DFT results

## Ru(0001) (clean surface), reaction Si(NCO)4 → Si(NCO)3* + NCO*, 1.01 nm² cell, gas at 10 Pa
transition-state theory on rev-vdW-DF2//r2SCAN+rVV10 results
remark: this method missed its lab check on sticking probabilities; a lower path may exist; the product can fall back, so it assumes a further step that takes 1 s
lg(r_net / s⁻¹) per site, competing pathways excluded, T = 150 °C: -1.7
lg(r_net / s⁻¹) per site, competing pathways excluded, T = 250 °C: -1.0
lg(r_net / s⁻¹) per site, competing pathways excluded, T = 350 °C: -0.7
lg(r_net / s⁻¹) per site, competing pathways excluded, T = 450 °C: -2.2

## wurtzite-structure (B4) CoO(0001) with 5.7 bridging OH per nm², standing in for the native oxide of cobalt, reaction Ru(tmm)(CO)3 → C7H5O3Ru* + H* (by C-H scission, and then H2O leaves to the gas; Ru(tmm)(CO)3 = tricarbonyl(trimethylenemethane)ruthenium) at a full inhibitor layer of 3-hexyne (bound by hexyne + H* → C6H11*; 2.8 per nm²), 1.40 nm² cell, gas at 10 Pa
transition-state theory on r2SCAN+rVV10 results
remark: not checked against measurements; an unconfirmed saddle; with estimated vibrations
lg(r_net / s⁻¹) per site, competing pathways excluded, T = 150 °C: -37.6
lg(r_net / s⁻¹) per site, competing pathways excluded, T = 250 °C: -29.8
lg(r_net / s⁻¹) per site, competing pathways excluded, T = 350 °C: -24.5

## a-HfO2 slab with 6.7 surface OH per nm², reaction [C7H5O2]* + Hf(NMe2)4 → NMe2* + [C7H5O2]Hf(NMe2)3* (Hf(NMe2)4 = tetrakis(dimethylamido)hafnium) at a full inhibitor layer of benzoic acid (bound by PhCOOH + OH* → C7H5O2* + H2O; 5.0 per nm²), 1.19 nm² cell, gas at 10 Pa
transition-state theory on r2SCAN+rVV10 results
remark: not checked against measurements; from a constrained structure, not a true saddle; one patch of a glass that a learned potential made; the final products' energy is unknown; with estimated vibrations
lg(r_net / s⁻¹) per site, competing pathways excluded, T = 150 °C: -77.5
lg(r_net / s⁻¹) per site, competing pathways excluded, T = 250 °C: -64.1
lg(r_net / s⁻¹) per site, competing pathways excluded, T = 350 °C: -55.1

## bare (100) face of TiN, reaction Mo(cht)(CO)3 → Mo(cht)(CO)2* + CO* (Mo(cht)(CO)3 = tricarbonyl(cycloheptatriene)molybdenum) at a full inhibitor layer of 3-hexyne (bound by hexyne → C6H9* + ½ H2; 2.8 per nm²), 1.78 nm² cell, gas at 10 Pa
transition-state theory on rev-vdW-DF2//r2SCAN+rVV10 results
remark: not checked against measurements; from a constrained structure, not a true saddle; the product can fall back, so it assumes a further step that takes 1 s; with estimated vibrations
lg(r_net / s⁻¹) per site, competing pathways excluded, T = 150 °C: -30.2
lg(r_net / s⁻¹) per site, competing pathways excluded, T = 250 °C: -27.4
lg(r_net / s⁻¹) per site, competing pathways excluded, T = 350 °C: -25.4

## W(110) (clean surface), reaction Al(iBu)3 → C12H26Al* + H* (by C-H scission; Al(iBu)3 = triisobutylaluminium) at a full inhibitor layer of butanethiol (bound by BuSH → C4H9S* + ½ H2; 6.1 per nm²), less one molecule per cell,, 1.48 nm² cell, gas at 10 Pa
transition-state theory on rev-vdW-DF2//r2SCAN+rVV10 results
remark: not checked against measurements; an unconfirmed saddle; assumes that the H is carried off; the reference layer relaxed to a lower form; with estimated vibrations
lg(r_net / s⁻¹) per site, competing pathways excluded, T = 150 °C: -10.1
lg(r_net / s⁻¹) per site, competing pathways excluded, T = 250 °C: -8.9
lg(r_net / s⁻¹) per site, competing pathways excluded, T = 350 °C: -8.1

## disordered RuO2 layer on Ru(0001), with 3.8 OH per nm² (a model of ruthenium's native oxide), reaction O-H* + Ru(EtCp)2 → O-Ru(EtCp)* + EtCpH (Ru(EtCp)2 = bis(ethylcyclopentadienyl)ruthenium) at a full inhibitor layer of butylphosphonic acid (bound by BuPO3H2 + OH* → PC4H10O3* + H2O; 3.8 per nm²), less one molecule per cell,, 1.57 nm² cell, gas at 10 Pa
transition-state theory on rev-vdW-DF2//r2SCAN+rVV10 results
remark: not checked against measurements; from a constrained structure, not a true saddle; its electronic state is in doubt; one patch of a glass that a learned potential made; the final products' energy is unknown; the reference layer relaxed to a lower form; with estimated vibrations
lg(r_net / s⁻¹) per site, competing pathways excluded, T = 150 °C: -57.1
lg(r_net / s⁻¹) per site, competing pathways excluded, T = 250 °C: -46.5
lg(r_net / s⁻¹) per site, competing pathways excluded, T = 350 °C: -39.3

## a-SiO2 slab with 4.1 surface OH per nm², reaction O-H* + TiI4 → O-TiI3* + HI at a full inhibitor layer of (dimethylamino)trimethylsilane (bound by SiMe3(NMe2) + H* → SiC3H9* + C2H7N; 2.8 per nm²), 1.45 nm² cell, gas at 10 Pa
transition-state theory on optB88-vdW//r2SCAN+rVV10 results
remark: not checked against measurements; one patch of a glass that a learned potential made; the slab has a lower form; with estimated vibrations
lg(r_net / s⁻¹) per site, competing pathways excluded, T = 250 °C: -19.6
lg(r_net / s⁻¹) per site, competing pathways excluded, T = 400 °C: -15.7
lg(r_net / s⁻¹) per site, competing pathways excluded, T = 550 °C: -13.2

## amorphous MoO3 with 4.1 OH per nm² (a model of molybdenum's native oxide), reaction O-H* + Ru(EtCp)2 → O-Ru(EtCp)* + EtCpH (Ru(EtCp)2 = bis(ethylcyclopentadienyl)ruthenium) at a full inhibitor layer of butanethiol (bound by BuSH + OH* → C4H9S* + H2O; 4.1 per nm²), less one molecule per cell,, 1.46 nm² cell, gas at 10 Pa
transition-state theory on HSE06-D3(BJ)//r2SCAN+rVV10 results
remark: not checked against measurements; a spectator ligand has slipped on or left its metal; from a constrained structure, not a true saddle; its electronic state is in doubt; one patch of a glass that a learned potential made; other bonds change too; with estimated vibrations
lg(r_net / s⁻¹) per site, competing pathways excluded, T = 150 °C: -18.2
lg(r_net / s⁻¹) per site, competing pathways excluded, T = 250 °C: -15.0
lg(r_net / s⁻¹) per site, competing pathways excluded, T = 350 °C: -12.7